Q: What does HSE06 give for body-centered cubic Mo (uniaxial [001] strain of -3%)?
A: The density of electronic states g(E) within roughly 0.2 eV on either side of the Fermi level is 0.450 states/eV per atom and the average electron speed at the Fermi level is 9.770 10⁵ m/s.

Q: What does LDA give for Ti5WAu2 [P-4m2]?
A: The density of electronic states g(E) within roughly 0.2 eV on either side of the Fermi level is 0.731 states/eV per atom.

Q: What does r2SCAN give for MoSi2-type Au2Al [I4/mmm] (+1% biaxial strain in the (001) plane, other dimensions held)?
A: The density of electronic states g(E) within roughly 0.2 eV on either side of the Fermi level is 0.232 states/eV per atom, the average electron speed at the Fermi level is 12.16 10⁵ m/s, the energy relative to the unstrained structure is 3.045 meV/atom and the average of the two in-plane principal stresses (tension taken as positive) is 2.837 GPa.

Q: What does PBEsol give for RhTeS2 [C2/m] ((001) in-plane biaxial strain of +1.6%)?
A: The density of electronic states g(E) within roughly 0.2 eV on either side of the Fermi level is 0.326 states/eV per atom, the average electron speed at the Fermi level is 5.696 10⁵ m/s, the energy relative to the unstrained structure is 5.578 meV/atom and the average of the two in-plane principal stresses (tension taken as positive) is 2.634 GPa.